{"formula": "CHOH(ads) → CH(ads) + OH(ads) on CoSi2(111) with Si termination", "xc": "r2SCAN+rVV10//rev-vdW-DF2", "remark": "the same calculation in rev-vdW-DF2 missed its lab check", "Ea from the adsorbed reactant [eV]": 0.51}
{"formula": "the reaction CCHCHC(O)CHC* → CCHCHCCHC* + O* on Rh(111)", "xc": "optB88-vdW//rev-vdW-DF2", "remark": "the same calculation in rev-vdW-DF2 missed its lab check", "Ea from the adsorbed reactant [eV]": 0.81}
{"formula": "HCHO* → HCO* + H* on Cu(111)", "xc": "r2SCAN+rVV10//rev-vdW-DF2", "remark": "the same calculation in rev-vdW-DF2 missed its lab check", "Ea from the adsorbed reactant [eV]": 0.76, "transition-state energy referenced to the vapor-phase reactant [eV]": 0.16}
{"formula": "the reaction Mo((CH3)3CNH)((CH3)3CN)(NH2)* → Mo((CH3)3CNH2)((CH3)3CN)(NH)* on Mo/N-terminated β-Mo2N(001)", "xc": "optB88-vdW//rev-vdW-DF2", "remark": "the same calculation in rev-vdW-DF2 missed its lab check; the program warned about an electronic state", "Ea from the adsorbed reactant [eV]": 1.49}
{"formula": "SiHCl3* dissociation to SiHCl2* and Cl* on the Ni/Si-terminated NiSi(111) surface with 2.6 preadsorbed Si atoms per nm²", "case": "in-plane cell area 1.16 nm²", "xc": "r2SCAN+rVV10//rev-vdW-DF2", "remark": "the same calculation in rev-vdW-DF2 missed its lab check on clean surfaces' barriers", "Ea from the adsorbed reactant [eV]": 1.28, "reverse Ea relative to isolated adsorbed products [eV]": 2.12, "transition-state energy referenced to the vapor-phase reactant [eV]": 0.86}
{"formula": "the reaction Al(CH3)Cl* → Al(CH3)* + Cl* on Al-terminated γ-TiAl(110)", "xc": "r2SCAN+rVV10//rev-vdW-DF2", "remark": "the same calculation in rev-vdW-DF2 missed its lab check; the slab's lower magnetic state isn't used", "Ea from the adsorbed reactant [eV]": 0.19}
{"formula": "reaction Ta(N(CH3)2)3(NH3)* → Ta(N(CH3)2)3(NH2)* + H* on N-terminated ε-TaN(10-11)", "xc": "r2SCAN+rVV10//rev-vdW-DF2", "remark": "the same calculation in rev-vdW-DF2 missed its lab check", "Ea from the adsorbed reactant [eV]": 0.44}
{"formula": "SiBr2Cl2* → SiBr2Cl* + Cl* on Si-terminated TiSi(210) (b < c < a)", "xc": "RPBE//rev-vdW-DF2", "remark": "only an estimate, as no saddle converged; the reactant is unbound in this method, so this means little", "Ea from the adsorbed reactant [eV]": 0.51}
{"formula": "CH3CH(C)NCHC* → CH3C(C)NCHC* + H* on Ni(111)", "xc": "r2SCAN+rVV10//rev-vdW-DF2", "remark": "the same calculation in rev-vdW-DF2 missed its lab check", "Ea from the adsorbed reactant [eV]": 0.48}
{"formula": "reaction Ni(CH3N(CH3)CH2CHN(CH3)CH3)Cl2* → NiCl2* + CH3N(CH3)CH2CHN(CH3)CH3* on Ni-terminated δ-Ni2Si(100) (axes b < a < c)", "xc": "rev-vdW-DF2", "remark": "this method missed its lab check; the barrier may be far too high, as the path may not begin at the reactant's lowest pose", "Ea from the adsorbed reactant [eV]": 0.50}
{"formula": "reaction Al(EtCp)(CH3)2* → Al(EtCp)(CH3)* + CH3* on Al/Ir-terminated IrAl(110)", "xc": "optB88-vdW//rev-vdW-DF2", "remark": "the same calculation in rev-vdW-DF2 missed its lab check", "Ea from the adsorbed reactant [eV]": 0.36, "transition-state energy referenced to the vapor-phase reactant [eV]": -2.50}
{"formula": "the reaction CH2NH2* → CH2* + NH2* on Si-terminated hexagonal MoSi2(10-11)", "xc": "optB88-vdW//rev-vdW-DF2", "remark": "the same calculation in rev-vdW-DF2 missed its lab check; the surface itself rearranges", "Ea from the adsorbed reactant [eV]": 1.18}
{"formula": "the reaction CH3CH(CH3)NCHCHNC(CH3)CH3* → CH3CH(CH3)NCHCHNC(CH2)CH3* + H* on Al/Ni-terminated NiAl(110)", "xc": "optB88-vdW//rev-vdW-DF2", "remark": "the same calculation in rev-vdW-DF2 missed its lab check", "Ea from the adsorbed reactant [eV]": 0.89}
{"formula": "reaction Al(iPr-amd)(C2H5)2* → Al(iPr-amd)(C2H5)* + C2H5* on Al/Co-terminated CoAl(110)", "case": "iPr-amd: N,N'-diisopropylacetamidinate", "xc": "RPBE//rev-vdW-DF2", "remark": "the saddle has no imaginary mode on a rigid slab; the reactant is unbound in this method, so this means little", "Ea from the adsorbed reactant [eV]": 0.35}
{"formula": "HI_ads → H_ads + I_ads on Mo3Si(110), Si-terminated", "xc": "optB88-vdW//rev-vdW-DF2", "remark": "the same calculation in rev-vdW-DF2 missed its lab check", "Ea from the adsorbed reactant [eV]": 0.11, "transition-state energy referenced to the vapor-phase reactant [eV]": -0.44}
{"formula": "*MoO2 → *MoO + *O on Mo(110) predosed with oxygen to 10.7 atoms nm⁻²", "case": "in-plane cell area 1.12 nm²", "xc": "r2SCAN+rVV10//rev-vdW-DF2", "remark": "the same calculation in rev-vdW-DF2 missed its lab check on clean surfaces' barriers; the layer rearranges into a higher form than its reference, and a lower one may exist; the layer has a lower arrangement that the search missed; the barrier may be too high, as the path starts above the reactants' lowest state; the saddle has no imaginary mode on a rigid slab; the barrier may be too low, as DFT didn't follow the whole path", "Ea from the adsorbed reactant [eV]": 0.81}
{"formula": "reaction Ru(EtCp)(dmpd)* → Ru(cyclo[C(CHCH3)CHCHCHCH])(dmpd)* + H* on Ru(0001) precovered with 0.6 (EtCp) per nm²", "case": "1.59 nm² cell, dmpd: 2,4-dimethylpentadienyl", "xc": "optB88-vdW//rev-vdW-DF2", "remark": "the same calculation in rev-vdW-DF2 missed its lab check on clean surfaces' barriers", "Ea from the adsorbed reactant [eV]": 0.52, "transition-state destabilisation relative to the clean surface, both energies referenced to the gas (positive = less stable) [eV]": 0.24}
{"formula": "reaction Al(N(CH3)2)(dmap)* → Al(dmap)* + N(CH3)2* on Al-terminated θ-CuAl2(001)", "case": "dmap: 1-dimethylamino-2-propoxide", "xc": "RPBE//rev-vdW-DF2", "remark": "the saddle has no imaginary mode on a rigid slab", "Ea from the adsorbed reactant [eV]": 0.51}
{"formula": "AlHF_ads → AlF_ads + H_ads on aluminum-terminated Al3Ta(110)", "xc": "RPBE//rev-vdW-DF2", "remark": "the saddle has no imaginary mode on a rigid slab; the top lies below the separated reactants or products", "Ea from the adsorbed reactant [eV]": 0.47}
{"formula": "the reaction Si(CH3)3(OC(CH3)(CHC(CH3)(O)))* → acac* + Si(CH3)3* on Ir(111)", "case": "acac: acetylacetonate", "xc": "optB88-vdW//rev-vdW-DF2", "remark": "the same calculation in rev-vdW-DF2 missed its lab check", "Ea from the adsorbed reactant [eV]": 1.33, "transition-state energy referenced to the vapor-phase reactant [eV]": -0.93}
{"formula": "decomposition of adsorbed SiI2N(C(CH3)(NCH3))(CH3) to adsorbed N,N'-dimethylacetamidinate and adsorbed SiI2 over Si-terminated NiSi2(111)", "case": "Me-amd: N,N'-dimethylacetamidinate", "xc": "rev-vdW-DF2", "remark": "this method missed its lab check; a reactant or product has no intact minimum", "Ea from the adsorbed reactant [eV]": 0.70}
{"formula": "reaction TiCpNCl2* → TiNCl2* + (Cp)* on N/Ti-terminated TiN(100)", "xc": "RPBE//rev-vdW-DF2", "Ea from the adsorbed reactant [eV]": 2.30}
{"formula": "the reaction Ir(Me-amd)* → Ir(CH3NC(CH2)NCH3)* + H* on Si-terminated IrSi(011) (axes b < a < c)", "case": "Me-amd: N,N'-dimethylacetamidinate", "xc": "rev-vdW-DF2", "remark": "this method missed its lab check", "Ea from the adsorbed reactant [eV]": 1.26}
{"formula": "loss of one O atom from adsorbed WOI2 to the surface, forming WI2* and O*, on Si-terminated WSi2(112) in the tetragonal phase", "xc": "optB88-vdW//rev-vdW-DF2", "remark": "the same calculation in rev-vdW-DF2 missed its lab check; the surface itself rearranges; the saddle has no imaginary mode on a rigid slab; the barrier may be too low, as DFT didn't follow the whole path", "Ea from the adsorbed reactant [eV]": 0.58}
{"formula": "C–B bond scission in BC* to give C* and B* on Si-terminated NbSi2(10-12)", "xc": "r2SCAN+rVV10//rev-vdW-DF2", "remark": "the same calculation in rev-vdW-DF2 missed its lab check; the saddle has no imaginary mode on a rigid slab; the surface itself rearranges; the barrier may be too low, as DFT didn't follow the whole path", "Ea from the adsorbed reactant [eV]": 1.48}
{"formula": "loss of one Cl atom from adsorbed RuCl₃ to the surface, forming RuCl₂* and Cl*, on Al-terminated RuAl(100)", "xc": "optB88-vdW//rev-vdW-DF2", "remark": "the same calculation in rev-vdW-DF2 missed its lab check; a bond is so stretched that an adsorbate may be little more than its pieces", "Ea from the adsorbed reactant [eV]": 0.01}
{"formula": "CH3CH2C_ads → CH3CHC_ads + H_ads on aluminum-terminated Al3Ti(110)", "xc": "RPBE//rev-vdW-DF2", "Ea from the adsorbed reactant [eV]": 0.81}